DFT results

When the double Shockley stacking fault (6,2) on (0001) in SiC [P63mc] (4H polytype, Zhdanov numbers counted towards the Si face) is calculated with PBEsol on r2SCAN geometries (remark: not checked against measurements), the fault energy per unit area is 20.0 mJ/m².